Computed values

formula, symmetry, case, method, result
PtNiSi, "P4/nmm, tetragonal", -, HSE06 hybrid DFT, formation energy -0.77 eV per atom
ZnHfO3, R-3, -, r2SCAN meta-GGA, lattice constant a 5.334 Å; lattice constant c 14.04 Å; density 8.407 g/cm³; mean distance to the nearest neighbour 2.032 Å
Zr5Al, "Cmmm, orthorhombic", -, EAM (force field), shear modulus (Hill average) 23.87 GPa; Young's modulus (Hill average) 65.61 GPa; highest zone-centre vibration of the computed cell 211.3 cm⁻¹; Poisson's ratio (Hill average) 0.374; longitudinal speed of sound in a polycrystal 4.488 km/s; transverse speed of sound in a polycrystal 2.013 km/s
ordered In0.25Ga0.75P, "P3m1, trigonal", in the unit cell of InGa3As4, HSE12, calculated smallest direct gap 1.515 eV